## PtSnO4 [Pmn21]
r²SCAN results
bulk modulus: 212 GPa

## MgGa2GeN4 [Pmn21], temperature: 300
r²SCAN results
lattice thermal conductivity along c at 300 K by the Boltzmann equation in r2SCAN: 96.45 W/(m K)